clean Ru(0001) vs. methylated amorphous SiO2 as a proxy for SiOCH, with Si-CH3 and OH densities of 2.8 and 1.4 nm⁻², initial uptake of bis(ethylcyclopentadienyl)ruthenium after the inhibitor 1,2-ethanedithiol (100 Pa; a layer with a one-molecule gap in each cell wherever it stays), gas-phase precursor at a pressure of 10 Pa; transition-state theory on rev-vdW-DF2//r2SCAN+rVV10 (no better than guessing on published processes) (remark: this method missed its lab check on sticking probabilities; first steps on ideal surfaces, not a film's selectivity; one patch of a glass that a learned potential made; the limits are for a further step that takes 1 s or no time; the slab may have a lower form; this approach missed its lab check on selectivity; uptake on Ru(0001) may be too high; uptake on SiOCH may be too high); lower limit of log10 of the uptake-rate ratio Ru(0001)/SiOCH at 150 °C 19.1; upper bound on log10 of the uptake-rate ratio, Ru(0001) to SiOCH, at 150 °C 22.0